Computed values

Ge2Si (P43212) by r2SCAN, on the structure from r2SCANh → optical relative permittivity at the r²SCAN level 21.74